Q: What does r2SCAN give for oxygen interstitial defect in amorphous In-Ga-Zn oxide of metal composition In:Ga:Zn = 4:2:3 (site where the 0 charge state forms a peroxide anion, each O coordinated to two In, at 2.11 and 2.29 Å for one O and 2.17 and 2.21 Å for the other) (remark: a learned potential made the glass; not checked against measurements, and a related check on crystals missed; a single hole may be bound too weakly; one site in one model)?
A: The effective U parameter (correlation energy) is -0.16 eV.

Q: What does TASK give for oxygen vacancy near the a-Al2O3/a-InGa3Zn2O8 interface (1.9 Å from interface 1 in a-Al2O3, coordinated by 2 Al and 1 Ga) (remark: one site in one model; a nearby site is lower; a lower state of another sort isn't counted; a lower structure may be missing; the same calculation in HSE06 missed its lab check)?
A: The effective correlation energy U (negative for negative-U behavior), charge state +1 is -0.37 eV.

Task: estimate the r2SCAN result for low-density amorphous InGaZnO4 (mass density 4.75 g/cm³) containing an O_i defect (site of a peroxide dumbbell at defect charge 0, one O lying 1.91 Å from Ga and 2.03 Å from Zn, its partner 1.89 Å from Ga and 2.20 Å from Zn) (remark: a learned potential made the glass; not checked against measurements, and a related check on crystals missed; a single hole may be bound too weakly; one site in one model; a lower form of another sort isn't counted).
Answer: effective U parameter (correlation energy) -0.40 eV

Task: estimate the TASK result for oxygen vacancy near the a-Al2O3/a-InGaZn4O7 interface (3.7 Å from interface 1 in a-InGaZn4O7, coordinated by 1 In and 3 Zn) (remark: one site in one model; not converged with the cell's size; a lower structure may be missing; the same calculation in HSE06 missed its lab check).
Answer: effective correlation energy U (negative for negative-U behavior), charge state +1 -0.32 eV

Q: What does HSE06 (relaxed in HSE06) give for interstitial O in amorphous In-Ga-Zn oxide (In:Ga:Zn = 5:1:3) (mean over sites) (remark: a learned potential made the glass; not checked against measurements, and a related check on crystals missed)?
A: The effective U parameter (correlation energy) is -0.59 eV.

Task: estimate the r2SCAN result for amorphous Ga2O3 containing one interstitial O2 molecule (void-adjacent site where it sits as triplet O2 in charge state 0, neither O bonded to a metal) (remark: a learned potential made the glass; not checked against measurements, and a related check on crystals missed; one site in one model; in a larger cell the conduction band may take its electrons).
Answer: effective U parameter (correlation energy) -1.65 eV

Task: estimate the r2SCAN result for a Si dangling bond (backed by two O and one Si) near the interface of SiO2 on Si(110) (1.4 Å into the amorphous SiO2 from interface 1) (remark: one site in one model; the same calculation in HSE06 missed its lab check).
Answer: effective correlation energy U (negative for negative-U behavior), charge state 0 0.96 eV

Q: What does HSE06 give for oxygen interstitial defect in amorphous In-Ga-Zn oxide of metal composition In:Ga:Zn = 2:1:2 (at a site where it rests at charge 0 as a peroxide ion, with O bonded to Ga at 1.88 Å, Zn at 2.01 Å, and O bonded to In at 2.12 Å, Zn at 2.16 Å, In at 2.50 Å) (remark: a learned potential made the glass; not checked against measurements, and a related check on crystals missed; a single hole may be bound too weakly; one site in one model)?
A: The effective U parameter (correlation energy) is -0.83 eV.